Formula; Space group; Case; Functional; Remark; Result
bare Mo(110); -; "surface Mo atom (bonded to 10 Mo, and to 3 C of the adsorbate; 0.2 Å above the adsorbate-free surface's top heavy atom) beside intact adsorbed hexafluorobutadiene, coverage 0.89 per nm²"; RPBE ΔSCF on r2SCAN+rVV10 geometries; "its lab check passed, but had no case like this; at best metastable, as a reacted form is lower"; "molybdenum 3d5/2 electron binding energy below the Fermi level after calibration against a single experimental peak 227.84 eV; XPS chemical shift of Mo 3d5/2 from the substrate component -0.06 eV"
the gas-phase dissociation P(vinyl)3⁺ → P(vinyl)2 + C2H3⁺; -; -; ωB97M-V//ωB97X-D3(BJ); not checked against measurements; dissociation energy D_0 4.02 eV
molecule of O2 occupying an interstice of a low-density amorphous InGaZnO4 network (mass density 4.75 g/cm³); -; vs. gas-phase O2, Fermi level set to the CB edge, site by a void, relaxed structure for q = 0: triplet O2, zero metal coordination on each O; HSE06; "a learned potential made the glass; not checked against measurements, and a related check on crystals missed; without dispersion; one site in one model"; "formation energy in charge state 0 -0.01 eV; formation energy in charge state -1 -0.65 eV"
gaseous InCl2(NSi2H6); -; name: dichloro(disilylamido)indium; ωB97M-V without VV10//ωB97X-D3(BJ); -; electric dipole moment 1.34 D
gas-phase dissociative ionization e⁻ + MeCpH → C5H5 (SMILES [C]1=CC=CC1) + CH3⁺ + 2 e⁻; -; parent molecule: 1-methylcyclopentadiene; B2GP-PLYP-D3(BJ)//ωB97X-D3(BJ); this method's mean absolute error is over its lab check's limit; thermodynamic threshold energy at 0 K 14.36 eV
gas-phase dissociative ionization e⁻ + GeCl4(PMe3) → GeCl4 + PMe3⁺ + 2 e⁻; -; -; B2GP-PLYP-D3(BJ)//ωB97X-D3(BJ); not checked against measurements; thermodynamic threshold energy at 0 K 8.16 eV
wurtzite GaN with B on 8.33% of the cation sites; -; (0001) film at +1% biaxial strain, one quasi-random Ga44B4N48 cell, lowest unconstrained path found for polarization reversal in 48 formula units; GGA-PBEsol; not checked against measurements; transition-state energy for polarization switching, relative to the initial polar state 108.2 meV per formula unit
SiO2(101) (α-cristobalite, single SiOH: 4.9 nm⁻²); -; "Cl atom (in Cl3H2MoN; bonded to Mo; one of 2 alike) of the adsorbed product of the step O-MoCl4* + NH3 → O-MoCl3(NH2)* + HCl (earlier: MoCl5 binds at O-H and loses Cl as HCl), at a coverage of 0.61/nm²"; r2SCAN ΔSCF on r2SCAN+rVV10 geometries; "its lab check passed, but had no case like this; the product may have lower forms"; Cl 2p3/2 XPS binding energy referred to the vacuum level of the surface before adsorption and calibrated to a single measured peak 205.11 eV
Si(100)-(2×1), with one H on each dimer atom; -; "surface Si atom (bonded to H and 2 Si, and to Co of the adsorbate; 0.3 Å above the adsorbate-free surface's top heavy atom) beside the adsorbed product of the step Si-H* + CoCp2 → Si-Co(C5H5)* + CpH, coverage 0.85 per nm²"; HSE06 ΔSCF on r2SCAN+rVV10 geometries; "its lab check passed, but had no case like this; the product may have lower forms"; "Si 2p3/2 XPS binding energy referred to the vacuum level of the surface before adsorption and calibrated to a single measured peak 104.17 eV; XPS chemical shift of Si 2p3/2 from the substrate component 0.26 eV"
Ru(0001) with a quarter monolayer of atomic oxygen adsorbed at hcp hollows in a (2×2) arrangement; -; "Br atom (in Br2Si; bonded to Si, and to Ru of the surface) of reacted SiBr4 (split into Br2Si (on O and Ru) and 2 × Br (on Ru)), at a coverage of 0.99/nm²"; PBEsol ΔSCF on r2SCAN+rVV10 geometries; "its lab check passed, but had no case like this; other products may be lower"; bromine 3d5/2 electron binding energy below the Fermi level after calibration against a single experimental peak 68.98 eV
a-Si3N4 slab terminated by NH2 (4.3 nm⁻²) and NH (4.3 nm⁻²); -; "reaction Mo(CO)6 → MoC6O6(NH2)* (in which the surface's Si-N bond parts, with what it took from the surface in brackets) at a full inhibitor layer of methanesulfonic acid (bound by MeSO3H + NH2* → CH3SO3* + NH3; 3.4 per nm²), less one molecule per cell,, 1.16 nm² slab cell, gas phase at 10 Pa"; transition-state theory on rev-vdW-DF2//r2SCAN+rVV10; "not checked against measurements; its edge-sharing tetrahedra may be unusually reactive; one patch of a glass that a learned potential made; the product can fall back, so it assumes a further step that takes 1 s; the slab has a lower form; with estimated vibrations"; "log₁₀ of the net reaction rate per surface site (s⁻¹) at 150 °C, side reactions ignored -19.9; log₁₀ of the net reaction rate per surface site (s⁻¹) at 250 °C, side reactions ignored -18.5; log₁₀ of the net reaction rate per surface site (s⁻¹) at 350 °C, side reactions ignored -17.7"
Si-doped polar orthorhombic (Pca2_1) ZrO2 with Si on 6.25% of the cation sites and uncompensated vacancies on 1.56% of the O sites; -; stress-free, one Zr30Si2O63 SQS, monodomain, 1 = long axis, 3 = polarization direction with fluorite as the nonpolar reference; GGA-PBEsol; not checked against measurements; "C44 74 GPa; C55 52 GPa; C66 92 GPa"
AlN(10-10), with one OH on each top Al and one H on each top N; -; "Si atom (in Cl3Si; bonded to 3 Cl, and to O of the surface) of reacted SiCl4 (split into Cl3Si (on O) and Cl (with no bond to the surface)), coverage 1.08 per nm²"; r2SCAN ΔSCF on r2SCAN+rVV10 geometries; "its lab check passed, but had no case like this; the surface is metastable, as it has a lower form; other products may be lower"; Si 2p3/2 XPS binding energy referred to the vacuum level of the surface before adsorption and calibrated to a single measured peak 107.80 eV
Al1 Sb1; F-43m; coherent twin boundary with (111) as the twin plane, rotation-type twin, free-carrier density 10×10²⁰ h⁺/cm³; PBEsol on r2SCAN geometries; not checked against measurements; fault energy per unit area 8.3 mJ/m²
gas-phase dissociation InMe2(GeH3)⁻ → InMe(GeH3) + CH3⁻; -; -; ωB97M-V//ωB97X-D3(BJ); not checked against measurements; dissociation energy D_0 3.35 eV
a-InGaZnO (In:Ga:Zn = 3:1:1); -; "O atom (neighbours In at 2.08 Å (which has 6 O), In at 2.17 Å (5 O), In at 2.18 Å (4 O); 2.82 Å from the defect) at an O vacancy (charge 0; the missing O was bonded to 3 In; nearest metals In at 1.9 Å, In at 1.9 Å, In at 2.0 Å, Ga at 3.5 Å and In at 3.8 Å)"; r²SCAN; "not checked against measurements; a learned potential made the glass; with the core hole its sign may differ"; "initial-state ΔBE(O 1s) vs. the O mean in the defect-free film -0.21 eV; initial-state oxygen 1s core-electron binding energy minus that of the same atom without the defect 0.23 eV"
amorphous In2O3 (a-In2O3); -; "O vacancy (charge +1; the missing O was bonded to 4 In; nearest metals In at 1.9 Å, In at 2.2 Å, In at 2.3 Å, In at 2.6 Å and In at 3.6 Å)"; HSE06 on r2SCAN geometries; "not checked against measurements; a learned potential made the glass; it may ionize in a larger cell; this form is never the stable one in HSE06"; "standard deviation σ of the entire In, Ga and H hyperfine pattern in ESR 243.3 mT; residual In, Ga and H hyperfine-induced ESR width without the dominant nucleus (SD of the full spectrum about its centre) 89.7 mT; spin participation number divided by the number of atoms in the cell (N ≈ 180) 0.060"
bare Cu(111); -; "surface Cu atom (bonded to 9 Cu, and to Cl of the adsorbate; 0.1 Å above the adsorbate-free surface's top heavy atom; one of 3 alike) beside intact adsorbed TaCl5, coverage 1.14 per nm²"; r2SCAN ΔSCF on r2SCAN+rVV10 geometries; its lab check passed, but had no case like this; "copper 2p3/2 electron binding energy below the Fermi level after calibration against a single experimental peak 932.69 eV; XPS chemical shift of Cu 2p3/2 from the substrate component -0.11 eV; Cu 2p3/2 XPS shift due to initial-state effects, measured from the substrate's own peak -0.15 eV; Cu 2p3/2 XPS shift due to final-state effects, measured from the substrate's own peak 0.04 eV"
the reaction H2* → 2 H* on Si-terminated CoSi2(111) precovered with 16.1 Si per nm²; -; 1.12 nm² cell; RPBE//rev-vdW-DF2; not checked against measurements; surface reaction energy ΔE, each adsorbate in its own cell -0.63 eV
F-terminated α-Al2O3(0001) (10.2 F/nm²); -; ligand transfer F* + TiCl4 → Cl* + TiFCl3, which hands Cl to a top Al atom (originally bonded to 2 O and 2 F), surface area of 1.37 nm² per cell; RPBE//r2SCAN+rVV10; "not checked against measurements; the starting site has a lower form"; "adsorption energy of the reactant in the initial state, negative when bound 0.26 eV; overall reaction energy, separated reactants to separated products 0.01 eV; energy of the adsorbed products relative to the separated reactants, before desorption 0.33 eV; product desorption energy -0.32 eV"
pristine TiN(100); -; reaction MoF6 → MoF5* + F*, 1.16 nm² slab cell, gas phase at 10 Pa; transition-state theory on optB88-vdW//r2SCAN+rVV10; "r2SCAN+rVV10 missed its lab check on sticking probabilities; a structure isn't fully relaxed; the path was followed in a higher electronic state"; "kB T² d ln k/dT for the reaction from the adsorbed state at 250 °C 0.38 eV; log10 of the surface reaction rate constant relative to the adsorbed state, k in s⁻¹, T = 250 °C 9.7; log10(k_rev/s⁻¹) at 250 °C -8.7; base-10 logarithm of the reactive sticking coefficient, 250 °C 0.0"
pair of neutral Ti and Ga atoms in vacuum; -; lowest electronic state found, unrestricted calculation; scalar-relativistic MP2; unlike r2SCAN's; "net number of unpaired spins at a separation of 0.35 Å 1; net number of unpaired spins at a separation of 0.45 Å 1; net number of unpaired spins at a separation of 1.8 Å 1"
the aqueous cleavage of the Ge-H bond of Ge(GeH3)2(OH)-H (a cluster model of germanium) by F⁻; -; 3 further explicit waters, etchant at 1 mol/L, direct path with no adduct; r2SCAN-D4/SMD//B3LYP-D4; this method missed its lab check; "G(reactant complex) − G(separated reactants) at 25 °C 20.9 kJ/mol; ΔG of the intermediate vs. separated reactants (bond broken, new group bound to the center, 25 °C) 128.1 kJ/mol; Gibbs free energy change from the isolated reactants to the second transition state (hydrogen transfer) at 25 °C 121.5 kJ/mol; free energy of the product complex with respect to the isolated reactants at 25 °C 27.2 kJ/mol"
gas-phase dissociative electron attachment e⁻ + WO2(OMe) → WO2 + OCH3⁻; -; -; r2SCAN-D4//ωB97X-D3(BJ); not checked against measurements; thermodynamic threshold energy at 0 K 3.44 eV